Computed values

Formula & Space group & System & Theory & Remark & Result \\
\hline
tungsten(IV) sulfide & - & primary knock-on sulfur atom, 2H polytype, bonded to 3 W, 150-atom cell at 0 K, at r2SCAN+rVV10's lattice, kicked about 3° off the line of one of its bonds, away from that neighbour, 98° from pointing at a bonded neighbour, 133° from the c axis, on a line that passes 0.3 Å from the S atom 4.8 Å ahead & r2SCAN molecular dynamics & - & max. KE of any other atom (E_PKA = 6.91 eV) 1.2 eV; max. KE of any other atom (E_PKA = 8.29 eV) 1.8 eV; max. KE of any other atom (E_PKA = 9.09 eV) 2.1 eV; max. KE of any other atom (E_PKA = 9.95 eV) 0.4 eV \\
cubic elemental silicon & Fd-3m, cubic & Se_Si at the (111) extrinsic stacking fault, net charge 0, measured from its energy on the bulk site & PBEsol on rescaled r2SCAN geometries (VASP) & not checked against measurements & site energy at 1.2 Å from the fault center (cubic stacking) -0.058 eV; E_site at d = 2.0 Å from the fault center (hexagonal layer) 0.061 eV; site energy at 5.1 Å from the fault center (cubic stacking) -0.089 eV \\
bare C54-phase TiSi2(001) & - & MoO2Cl2 adsorbed on a full inhibitor layer of 3-hexyne (bound by hexyne → C6H9* + H*; 2.6 per nm²), less one molecule per cell,, supercell area 1.57 nm², p_gas = 10 Pa & transition-state theory on rev-vdW-DF2//r2SCAN+rVV10 & not checked against measurements; its electronic state is in doubt; the slab has a lower form; with estimated vibrations & log10 of the fractional coverage of physisorbed or chemisorbed intact molecules in equilibrium with the gas at 400 °C, not counting reactions 0.0 \\
beta-trisilicon tetranitride & P6_3/m, hexagonal & substitutional Ir impurity at the Si site (Ir(Si)), global-minimum configuration found for each charge state & r2SCAN meta-GGA & not checked against measurements & E(+/0) - E_VBM 1.16 eV; shift per unit pressure of the (+1/0) defect level measured from the valence band edge, ET − EV 3 meV/GPa; rate of change with pressure of EC − ET for the (+1/0) level 12 meV/GPa \\
the gas-phase ligand exchange Ti(N(CH3)2)4 + SiH2Cl2 → Ti(N(CH3)2)3Cl + SiH2ClN(CH3)2 & - & - & PBE0-D3(BJ)//ωB97X-D3(BJ) & not checked against measurements & Δ‡H at 298 K (singlet PES, referenced to separated reactants) -3.8 kJ mol⁻¹ \\
amorphous hydrogenated silicon with 10 at.% hydrogen content (simulated as H12Si108) & - & reaction Si-H + H2 → Si-H + H2 of one molecule with one Si-H bond, at one 1.5 Å bond picked for a low product, with the attacked Si bonded to 1 H and 3 Si, and the leaving H to 1 Si & transition-state theory on r2SCAN+rVV10 & not checked against measurements; a learned potential made the glass; other bonds change too; some cells of the glass have a lower form; may be several orders of magnitude too high; counted from a lower form of the glass; no tunnelling or back reaction & log10 of the rate in s⁻¹, normalized per bond, at the equilibrium gas loading for 1 bar and 25 °C -33.9 \\
substitutional Al at a site 3.8 Å below the Ir(100) surface & - & - & r2SCAN+rVV10 on rescaled rev-vdW-DF2 geometries & the same calculation in rev-vdW-DF2 missed its lab check on pure metals; the real surface reconstructs, unlike this one & substitutional formation energy E_form (Al supplied by solid aluminum, Ir removed to solid iridium) -1.43 eV \\
amorphous Ga-Zn oxide (Ga:Zn = 1:2) & - & O atom (neighbours Ga at 1.84 Å (which has 4 O), Zn at 1.94 Å (4 O), Zn at 2.04 Å (4 O); 2.88 Å from the defect) at an O vacancy (charge +1; the missing O was bonded to 1 Ga and 2 Zn; nearest metals Ga at 1.7 Å, Zn at 2.0 Å, Zn at 2.3 Å, Ga at 3.2 Å and Ga at 3.5 Å) & HSE06 on r2SCAN geometries & not checked against measurements; a learned potential made the glass; this form is never the stable one in HSE06 & one-third of the trace of the ¹⁷O hyperfine tensor -66.2 MHz; oxygen-17 principal hyperfine parameter A of smallest magnitude -57.5 MHz; principal ¹⁷O hyperfine coupling constant of intermediate magnitude -57.7 MHz; principal ¹⁷O hyperfine coupling constant of largest magnitude -83.5 MHz \\
rearranged form of amorphous Al2O3 with OH, after replacing 1.8 OH per nm² by F & - & reaction OH(surface) + HF(g) → F(surface) + H2O(g), 1.11 nm² cell & HSE06//r2SCAN+rVV10 & not checked against measurements; one patch of a glass that a learned potential made & average reaction energy from zero to this coverage -0.53 eV; incremental reaction energy, averaged from 0.9 per nm² up to this coverage -0.45 eV \\
elementary step BH2* + * → BH* + H* on Rh(111) & - & - & r2SCAN+rVV10//rev-vdW-DF2 & not checked against measurements; the slab's lower magnetic state isn't used & reaction energy with each species adsorbed separately -0.20 eV \\
Ge (Fd-3m) with Ga on 1.85% of the Ge sites (8.1×10²⁰ cm⁻³) & - & periodic array of neutral dopants, at the undoped r2SCAN lattice, conduction band edge taken at L & r2SCAN meta-GGA & the same calculation in HSE06 missed its lab check & spin-orbit correction to the optical mass of the rigid-band host at equal hole concentration 13 % \\
amorphous indium gallium zinc oxide with an atomic ratio of In:Ga:Zn = 1:1:2 & - & O atom (bonded to 1 In and 3 Zn at 2.00 to 2.12 Å), pristine structure from quench run 2 & r2SCAN meta-GGA & such values missed their lab check; a learned potential made the glass & C_Q(¹⁷O) 4.45 MHz; electric field gradient asymmetry parameter 0.16 \\
O atom adsorbed on Mo(321) at a Si precoverage of 16.2 nm⁻² & - & slab cell with a surface area of 1.11 nm² & rev-vdW-DF2 & - & minimum bond length from adsorbed-species oxygen to surface silicon 1.69 angstrom \\
zinc blende Al0.67Sc0.33N with B on 8.33% of the cation sites & - & stress-free, one quasi-random Al28Sc16B4N48 cell & DFT-LDA & not checked against measurements & a 4.454 angstrom \\
acetylacetone (enol) adsorbed on amorphous SiO2 with 4.1 F per nm² & - & coverage 0.69 × 10¹⁴ cm⁻², molecular state & r2SCAN+rVV10 & one small patch, and a learned potential made the glass; the surface is metastable, as it has a lower form & E_def(surface) 0.03 eV; adsorbate distortion energy 0.01 eV; interaction energy between the deformed adsorbate and the deformed surface -0.83 eV; change in nonlocal dispersion energy on adsorption -0.50 eV \\
the gas-phase oxidative addition WCp2 + CH4 → WH(CH3)Cp2 & - & - & r2SCAN-D4//ωB97X-D3(BJ) & the same calculation in ωB97M-V missed its lab check on activation energies; DFT didn't confirm the whole path; strong spin-orbit coupling is left out & enthalpy of the singlet transition state for step 2 of 2 relative to the separated reactants at 298 K 32.4 kJ mol⁻¹ \\
tetragonal LaPd2Sb2 & P4/nmm, tetragonal & structure optimized with r2SCAN & DFT (PBEsol) & - & ρ₀λ product along a (constant mean free path approximation) 18.5 ×10⁻¹⁶ Ω m²; ρ₀λ product along c (constant mean free path approximation) 33.2 ×10⁻¹⁶ Ω m²; resistivity-mean free path product ρλ in the constant-λ approximation (from the orientationally averaged conductivity) 21.7 ×10⁻¹⁶ Ω m² \\
InGaZnO4 in a low-density amorphous state at 5.24 g/cm³ & - & O atom (bonded to 2 Ga and 1 Zn; 2.88 Å from the defect) at an O vacancy (charge 0; the missing O was bonded to 1 Ga and 2 Zn; nearest metals Ga at 1.4 Å, Zn at 1.6 Å, Zn at 2.4 Å, Zn at 3.2 Å and In at 3.5 Å) & LAK on r2SCAN geometries & such values missed their lab check; a learned potential made the glass & C_Q(¹⁷O) 4.31 MHz \\
amorphous In-Ga-Zn oxide (In:Ga:Zn = 1:4:1) & - & O atom (bonded to 2 Ga and 1 Zn; 2.13 Å from the defect) at interstitial H (charge +1; as a hydroxyl; nearest metals Ga at 2.3 Å, Zn at 2.5 Å, Ga at 2.5 Å, Ga at 2.5 Å and Zn at 2.8 Å) & HSE06 on r2SCAN geometries & such values missed their lab check; a learned potential made the glass & C_Q(¹⁷O) 4.83 MHz \\
gas-phase dissociative ionization e⁻ + Mo(O)EtCl → MoEtCl + O⁺ + 2 e⁻ & - & - & B2GP-PLYP-D3(BJ)//ωB97X-D3(BJ) & not checked against measurements; a ground state's spin is unsure & thermodynamic energy threshold E_thr at 0 K 20.25 eV \\
cubic gold & Fm-3m, cubic & intrinsic stacking fault (ISF) on (111), normal strain of +3% across the plane (positive = tensile), σ⊥ held at the resulting value and its work included & r2SCAN meta-GGA & not checked against measurements & fault energy per unit area 13.4 mJ/m² \\
m-phase ZrO2 (space group P21/c) with 12.5% Si on the cation sublattice in a clustered, adjacent-site configuration & - & fully relaxed Zr28Si4O64 supercell & DFT (PBEsol) & not checked against measurements & mean optical dielectric constant 5.05 \\
4H-carborundum & - & substitutional F impurity at the C site (F(C)), 4H polytype, charge 0, spin 1/2, on the quasi-cubic site of C, about Cs symmetry, nucleus: F with 1 Si at 1.65 Å, part of the defect, 2.27 Å from the atom with the most spin & HSE06 hybrid DFT & in a test radical the isotropic part was over 25% off the all-electron value & ¹⁹F principal hyperfine coupling constant (smallest in magnitude) 144 MHz; middle-magnitude ¹⁹F HFC tensor principal component 145 MHz; ¹⁹F hyperfine A-tensor eigenvalue with the largest absolute value 192 MHz; core-polarisation correction to a_iso(¹⁹F) -7.21 MHz \\
TiH(NH2)(a) → TiH(a) + NH2(a), TiN(100), N/Ti termination & - & - & harmonic transition-state theory on RPBE//rev-vdW-DF2 & - & log10 k_fwd (s⁻¹) at 200 °C -8.8; log10 k_fwd (s⁻¹) at 300 °C -5.1; log10 k_fwd (s⁻¹) at 400 °C -2.4; log10 of the reverse rate constant in s⁻¹ at 300 °C, per site at unit coverages 9.3 \\